First-principles data

Ta substituting for W in amorphous W4N, site average by r2SCAN meta-GGA (remark: not checked against measurements; a learned potential made the glass; only 1 site gave a value; sites were chosen for an easy hop of the host's atom) -> ΔE_a vs W self-diffusion, vacancy hop (barrier difference − binding) -0.79 eV
Be on W's site in amorphous WN, mean over sites by RPBE on r²SCAN geometries (remark: not checked against measurements; a learned potential made the glass; some hops differ from the host atom's; only 1 site gave a value; sites were chosen for an easy hop of the host's atom) -> ΔE_a vs W self-diffusion, vacancy hop (barrier difference − binding) -0.98 eV
Rh substituting for W in amorphous W36Si14N50, site average by RPBE on r²SCAN geometries (remark: not checked against measurements; a learned potential made the glass; some hops don't start from their lowest state; other atoms move most in some hops; some hops differ from the host atom's; only 2 sites gave a value; sites were chosen for an easy hop of the host's atom) -> ΔE_a vs W self-diffusion, vacancy hop (barrier difference − binding) -0.56 eV
Pd substituting for W in amorphous WN, site average by RPBE on r²SCAN geometries (remark: not checked against measurements; a learned potential made the glass; some hops differ from the host atom's; only 2 sites gave a value; sites were chosen for an easy hop of the host's atom) -> ΔE_a vs W self-diffusion, vacancy hop (barrier difference − binding) -0.99 eV
Rh substituting for W in amorphous WN, site average by PBEsol on r²SCAN geometries (remark: not checked against measurements; a learned potential made the glass; some hops end in hardly any well; some hops differ from the host atom's; sites were chosen for an easy hop of the host's atom) -> ΔE_a vs W self-diffusion, vacancy hop (barrier difference − binding) -0.31 eV
Ti substituting for W in amorphous W4N, site average by r2SCAN meta-GGA (remark: not checked against measurements; a learned potential made the glass; other atoms move most in some hops; only 2 sites gave a value; sites were chosen for an easy hop of the host's atom) -> ΔE_a vs W self-diffusion, vacancy hop (barrier difference − binding) -0.86 eV